{"compound": "Si-rich hydrogenated amorphous silicon nitride (a-SiN:H, 13 at.% H, Si52N56H16 supercell)", "system": "reaction Si-H + HBr → Si-Br + H2 of one molecule with one Si-H bond, lowest found in a search over such bonds", "method": "r2SCAN on r2SCAN+rVV10 geometries", "remark": "barely checked against measurements; the glass is a bond-switching model; probably about 0.2 eV too low, to judge by coupled cluster on molecules; the molecule may have easier ways to react", "transition-state energy relative to the gas-phase molecule and pristine glass [eV]": 0.35}
{"compound": "fluorinated m-ZrO2(-111) with 18.0 F/nm²", "system": "ligand transfer F* + BCl3 → Cl* + BFCl2, which hands Cl to a top Zr atom (originally bonded to 5 F and 3 O; already with 1 Cl in place of as many F), 1.33 nm² cell", "method": "ωB97M-V//r2SCAN+rVV10", "remark": "not checked against measurements; the starting surface has a lower form; the surface is metastable, as it has a lower form", "binding energy of the reactant on the surface before reaction (negative if bound) [eV]": -0.47, "E_rxn for the most stable form of the surface found, isolated reactants to isolated products [eV]": -0.07}
{"compound": "monoclinic GaInO4Zn", "space_group": "P2/m", "system": "Mg(Zn)-N(O) pair, with its cations ordered, on the O site with 2 Ga + 2 Zn neighbours at a mean 1.99 Å, net spin 2 μB at charge +3 and 1 μB at charge +2, in a metastable form at charge +3", "method": "r2SCAN", "remark": "one charge is never the lowest (negative U); the pair isn't bound at some charges; one charge would lose its carrier to a band; such barriers missed their lab check, and real ones can be far lower", "height of the crossing point above the initial-state minimum in the configuration coordinate diagram, hole capture at q = +2 [eV]": 0.38}
{"compound": "Sn at the Σ9 (114)[1-10] symmetric tilt grain boundary in fcc Ir", "system": "substituting for Ir, 3.19 solute atoms per nm²", "method": "r2SCAN", "remark": "a lower structure may exist", "d_min(Sn-Sn) [angstrom]": 2.72, "min. Sn-Ir interatomic distance, d_min [angstrom]": 2.75, "Bader charge of the Sn solute [e]": 0.88, "additional expansion perpendicular to the boundary plane vs. the clean boundary [angstrom]": 0.09}
{"compound": "non-crystalline SiO2 with OH, rearranged, then with added HCl at an areal density of 1.4 nm⁻²", "system": "recoil ejection of H2O from the surface, kick along the outward normal to the group H2O as a whole, which has no covalent bonds to the surface and whose O lies 2.30 Å below the highest atom, 1.45 nm² cell at 0 K, one trajectory after a recoil of 1.096 eV", "method": "r2SCAN molecular dynamics", "remark": "may be off, as the trajectory didn't conserve energy well; a learned potential made the glass", "normal translational energy of H2O at t = 16.3 fs [eV]": 0.97, "normal translational energy of H2O at t = 31.3 fs [eV]": 0.93, "normal translational energy of H2O at t = 47.8 fs [eV]": 0.84, "normal translational energy of H2O at t = 65.09 fs [eV]": 0.70, "normal translational energy of H2O at t = 83.91 fs [eV]": 0.56, "normal translational energy of H2O at t = 104.91 fs [eV]": 0.45}
{"compound": "cubic Si", "space_group": "Fd-3m", "system": "interstitial potassium at an intrinsic stacking fault on the (111) plane, charge +1, relative to its lowest site in the bulk", "method": "r2SCAN (VASP)", "remark": "not checked against measurements", "site energy at 9.9 Å from the fault center with 5 Si neighbors [eV]": 0.486}
{"compound": "a single Ir adatom at an A step (with a square microfacet) of Os(0001)", "method": "PBEsol", "energy at the lower step edge relative to the terrace [eV]": -1.570}
{"compound": "C", "space_group": "Fd-3m", "system": "Rh on C's site, net spin 1 μB at charge 0 and 0 μB at charge -1", "method": "HSE06", "remark": "the spin is unsure; such values missed their lab check", "E_rel (q = 0, from the q = -1 geometry) [eV]": 0.34, "Huang-Rhys parameter for charge state 0, from the relaxed geometry of charge state -1": 13, "ħω_eff, charge state q = 0, along the 0/-1 configuration coordinate [meV]": 27, "E_rel (q = -1, from the q = 0 geometry) [eV]": 0.26, "Huang-Rhys parameter for charge state -1, from the relaxed geometry of charge state 0": 7.6, "ħω_eff, charge state q = -1, along the 0/-1 configuration coordinate [meV]": 34}
{"compound": "isolated TiO2(001) slab of 6 cation planes built from the α-PbO2-like Pbcn phase", "system": "indexed on a 4.5 × 5.5 × 4.9 Å cell, 2×1 cell, with 2 HF taken up on each face per 50 Å² cell", "method": "r2SCAN+rVV10", "remark": "not checked against measurements", "avg. bond length of surface F (bound to 1 cation) [angstrom]": 1.81, "average partial charge (Bader) on surface F attached to 1 cation [e]": -0.66, "average bond length of 2-fold coordinated surface O [angstrom]": 1.82, "Bader partial charge averaged over surface oxygen atoms bridging 2 cations [e]": -1.07, "average bond length of 3-fold coordinated surface O [angstrom]": 1.99, "Bader partial charge averaged over surface oxygen atoms bridging 3 cations [e]": -1.19}
{"compound": "HfZrO4", "space_group": "Pc", "system": "Y on Zr's site next to interstitial H, net spin 0 μB at charge 0 and 1 μB at charge -1", "method": "HISS", "remark": "one charge is never the lowest (negative U); the host itself traps this carrier about as well; this method missed its lab check", "(0/−) thermodynamic transition level above the valence band edge [eV]": 6.17, "(0/−) thermodynamic transition level below the conduction band edge [eV]": 0.33}
{"compound": "gaseous i-Si4H10", "system": "name: isotetrasilane", "method": "G0W0@ωB97X-D3(BJ)//ωB97X-D3(BJ)", "ionization energy of occupied level 7, counted from the highest, degenerate levels grouped [eV]": 17.9, "ionization energy of occupied level 8, counted from the highest, degenerate levels grouped [eV]": 19.1}
{"compound": "bixbyite O3Y2", "system": "N(O)-N(O) pair, charge +3, spin 1/2, about C1 symmetry, nucleus: O with 4 Y at 2.27 to 2.33 Å, 2.96 Å from the atom with the most spin", "method": "HSE06", "isotropic ¹⁷O hyperfine constant A_iso [MHz]": -2.04, "¹⁷O anisotropic hfi parameter (A∥ − a)/2 [MHz]": -1.30, "¹⁷O quadrupolar coupling constant C_Q [MHz]": 1.05, "nuclear quadrupole coupling asymmetry η": 0.76, "integrated spin magnetization in the atom's Voronoi volume [electrons]": 0.007, "PAW-sphere p spin population of the atom [electrons]": 0.005}
{"compound": "orthorhombic CN4Si2", "space_group": "Aea2", "system": "vanadium on the C site", "method": "DD-RSH-CAM", "remark": "a charge may not be stable; this method missed its lab check on levels", "emission linewidth at 300 K for hole capture by the -1 charge state [eV]": 1.06}
{"compound": "the third transition state in the aqueous cleavage of the Ge-O bond of Ge(OH)-OGeOH (a cluster model of GeO) by F⁻", "system": "3 further explicit waters, etchant at 1 mol/L, associative path; at this point: 2 H transfers", "method": "ωB97M-V/SMD//B3LYP-D4", "Ge-O Wiberg bond order (bond to the leaving group)": 0.53, "intrinsic atomic orbital (IAO) charge on the Ge center [e]": 0.80, "intrinsic atomic orbital (IAO) charge of the departing oxygen [e]": -0.83}
{"compound": "Si-terminated ZrSi2(021) with subsurface interstitial H", "system": "axes c < a < b, the most weakly bound atom of an adsorbed layer of 9.8 H atoms/nm² (6 per cell), with the others left on the surface, most stable site 2.58 to 5.16 Å deep", "method": "RPBE on rescaled rev-vdW-DF2 geometries", "remark": "the same calculation in rev-vdW-DF2 missed its lab check on pure metals", "ΔE vs. H(ads) [eV]": 1.07}
{"compound": "4H-SiC", "space_group": "P63mc", "system": "Mg on Si's site next to interstitial C, on the quasi-cubic site of Si, net spin 1 μB at charge +1 and 0 μB at charge 0, in a metastable form at charge 0", "method": "r2SCAN", "remark": "it has rearranged away from the named sites; from an extrapolated curve; such barriers missed their lab check, and real ones can be far lower", "height of the crossing point above the initial-state minimum in the configuration coordinate diagram, hole capture at q = 0 [eV]": 0.00}
{"compound": "t-phase Hf0.5Zr0.5O2 (space group P42/nmc) with 6.25 cation% Mg and 6.25 cation% W", "system": "stress-free, one quasi-random Hf14Zr14Mg2W2O64 cell", "method": "PBEsol", "remark": "the same calculation in r2SCAN+rVV10 missed its lab check; the tetragonal cell is distorted, and is tetragonal only on average", "ΔE vs. Pca2_1 [meV per formula unit]": 25.3}
{"compound": "Bi at the Σ19 (331) symmetric tilt boundary about the [1-10] axis in fcc Cu", "system": "substituting on the most open Cu site, one solute atom per 1.11 nm²", "method": "r2SCAN", "remark": "this method missed its lab check", "segregation energy relative to a substitutional site in bulk Cu (negative = favorable segregation) [eV]": -0.87}
{"compound": "N vacancy in the vicinity of the a-Si3N4/a-Al2O3 interface", "system": "3.1 Å into the amorphous Si3N4 from interface 2, at a site bonded to 3 Si", "method": "HSE06", "remark": "one site in one model; a metastable level; not converged with the cell's size; this method missed its lab check; includes rebonding", "vertical trap level E_T − E_V(a-Si3N4) for charge 0 → +1 [eV]": 1.51, "lattice relaxation energy following the vertical 0 → +1 transition [eV]": 1.68, "configuration-coordinate difference ΔQ between the +1 and 0 charge states [amu^½ Å]": 4.7}
{"compound": "nitrided SiO2 on the polar faces of 4H-SiC", "system": "Si atom (bonded to 1 H at 1.46 Å, 2 O at 1.61 to 1.66 Å and 1 N at 1.73 Å; bonded to the added H; 1.8 Å into the amorphous SiO2 from the interface at the Si face (0001) of 4H-SiC) at an O vacancy with added 2 H (charge +2; 1.3 Å into the amorphous SiO2 from the interface at the Si face (0001) of 4H-SiC) in a stack", "method": "HSE06 ΔSCF", "remark": "atoms' shifts narrowly missed their lab check; one small model of the interface; the frozen core made Si's shifts 12% too large in test molecules; includes this model's interface dipole", "Si 2p core-level shift relative to the mean binding energy inside defect-free 4H-SiC [eV]": 1.90}
{"compound": "transition state of the gas-phase ligand exchange Ni(acac)2 + SiH3N(CH3)2 → Ni(N(CH3)2)(acac) + SiH3OC(CH3)(CHC(CH3)(O))", "system": "triplet path, step 1 of 2; acac: acetylacetonate", "method": "ωB97X-D3(BJ)", "magnitude of ν_imag [cm⁻¹]": 44, "sum of Hirshfeld charges on the atoms of the first reactant [e]": 0.16, "net spin population on the first reactant fragment": 1.95}
{"compound": "organosilicate glass (SiCOH) with CH2 as a quarter of its bridges (modelled as Si32C16O48H32)", "system": "reaction Si-O + CH3OH → Si-OCH3 + H-O of one molecule with one Si-O bond, mean over 3 typical bonds", "method": "rev-vdW-DF2 on r2SCAN+rVV10 geometries", "remark": "barely checked against measurements; the glass is a bond-switching model; probably about 0.2 eV too low, to judge by coupled cluster on molecules; a higher saddle may lie on the way; at some sites a higher saddle may lie on the way", "transition-state energy relative to the gas-phase molecule and pristine glass [eV]": 1.68, "energy barrier relative to the most stable pre-reaction complex at the bond [eV]": 2.24}
{"compound": "*MoCl5 → *MoCl4 + *Cl on Mo(321) predosed with aluminum to 5.4 atoms nm⁻²", "system": "1.11 nm² cell", "method": "harmonic transition-state theory on optB88-vdW//rev-vdW-DF2", "remark": "the same calculation in rev-vdW-DF2 missed its lab check on clean surfaces' barriers; it may split as it lands; may be too fast, as any rise to the separated fragments isn't counted", "base-10 logarithm of the forward reaction rate constant in s⁻¹ at 200 °C": 11.5, "base-10 logarithm of the forward reaction rate constant in s⁻¹ at 300 °C": 11.6, "base-10 logarithm of the forward reaction rate constant in s⁻¹ at 400 °C": 11.7}
{"compound": "the gas-phase dissociative ionization e⁻ + AlCl2(OtBu) → AlCl2 + OtBu⁺ (rearranged) + 2 e⁻", "method": "CCSD(T)//ωB97X-D3(BJ)", "remark": "not checked against measurements", "thermodynamic threshold (T = 0 K) [eV]": 10.98}